Simulation summary

crystal & symmetry & functional & remark & ν (Hill average) & v$_{L}$ (polycrystal) [km s⁻¹] & transverse elastic wave velocity in the polycrystal [km s⁻¹] & Θ$_{D}$ (elastic) [K] \\
\hline
HfAuMg2 & F-43m & vdW-DF3-opt2 & - & 0.325 & 3.879 & 1.976 & 247.4 \\
V$_{6}$IrGa & Pm$\bar{3}$ & HSE06 & - & 0.319 & 6.349 & 3.277 & 461.9 \\
NbMoGe2 & Imm2 & PBEsol & - & 0.324 & 5.685 & 2.901 & 379.1 \\
NaLiS & F$\bar{4}$3m & PBEsol+D3(BJ) & - & 0.302 & 5.810 & 3.096 & 387.8 \\
MgYPd4 & F-43m & HSE06 & - & 0.332 & 4.713 & 2.363 & 302.2 \\
Zr2AuZn & Cmmm & PBEsol & - & 0.356 & 4.218 & 1.996 & 252.9 \\
Nb$_{6}$WAl & Pm$\bar{3}$ & PBEsol & - & 0.326 & 5.616 & 2.854 & 369.5 \\
Y$_{2}$IrSi & Amm2 & PBEsol & - & 0.353 & 4.339 & 2.069 & 250.0 \\
AlVO4 & F-43m & PBEsol & - & 0.394 & 8.376 & 3.507 & 427.2 \\
Ba$_{2}$AlTaO$_{6}$ & Fm$\bar{3}$m & PBEsol & - & 0.252 & 6.417 & 3.697 & 526.3 \\
LiGaC & F-43m & PBEsol & - & 0.131 & 7.768 & 5.060 & 766.6 \\
Ca$_{2}$AlSi & Amm2 & PBEsol & - & 0.209 & 6.414 & 3.889 & 436.2 \\
V$_{2}$MnIr$_{2}$Ru & I4mm & r2SCAN & doubtful: it relaxed to a cell whose proportions differ from the given one's by over 8% & 0.350 & 5.186 & 2.491 & 347.2 \\
Fr$_{2}$AgBiBr$_{6}$ & Fm$\bar{3}$m & PET-MAD-S 1.6 (machine-learned potential) & - & 0.341 & 2.627 & 1.291 & 130.3 \\
PtPdCo$_{3}$Ni & R3m & PBEsol & - & 0.333 & 5.277 & 2.639 & 384.8 \\
BaRuIn$_{3}$ & Pm$\bar{3}$m & SOGGA & - & 0.292 & 4.025 & 2.183 & 242.0 \\